DFT results

## the reaction SiH(CH3)3* → SiH(CH3)2* + CH3* on Ru(0001) precovered with 9.8 O per nm², 1.02 nm² cell
harmonic transition-state theory on optB88-vdW//rev-vdW-DF2 results
remark: the same calculation in rev-vdW-DF2 missed its lab check on clean surfaces' barriers; the barrier may be too high, as the path starts above the reactants' lowest state; the layer rearranges into a higher form than its reference, and a lower one may exist; any barrier to entering the layer is left out; DFT didn't follow the whole path; may be too fast, as any rise to the separated fragments isn't counted
log10(reaction probability per collision from the gas) at 300 °C, site blocking by the layer ignored: -7.8

## (CH3)2NNH2* dissociation to CH3N(CH2)NH2* and H* on the PhEt-covered Mo(110) surface (1.7 PhEt/nm²), 1.75 nm² cell, PhEt: ethylbenzene
harmonic transition-state theory on rev-vdW-DF2 results
remark: this method missed its lab check on clean surfaces' barriers; the search may have missed a lower arrangement of the layer; any barrier to entering the layer is left out; may be too fast, as any rise to the separated fragments isn't counted
log10(reaction probability per collision from the gas) at 300 °C, site blocking by the layer ignored: 0.0